Calculated properties

[HSE12s] TiNbSi4 [F222, no. 22]: density of electronic states g(E) within roughly 0.2 eV on either side of the Fermi level = 0.209 states/eV per atom
[DFT (r2SCAN)] ZnMoN2 [P63mc, no. 186]: cell parameter a = 2.915 Å, lattice parameter c = 11.41 Å, theoretical density = 7.489 g cm⁻³, mean nearest-neighbour distance = 1.986 Å, shortest Zn–neighbor distance in the first coordination shell = 1.877 Å, longest Zn–X distance (X = first-shell neighbor) = 2.117 Å
[DFT (PBEsol)] Cd2MgZn3Te6 [P1, no. 1]: theoretical density = 5.446 g cm⁻³, mean nearest-neighbour distance = 2.670 Å, cell parameter a = 7.675 Å, b = 7.677 Å, lattice parameter c = 7.678 Å, avg. distance from Zn to its 4 NNs = 2.642 Å
[DFT (PBEsol)] HfTaN2 [I41/amd]: formation energy = -1.46 eV/atom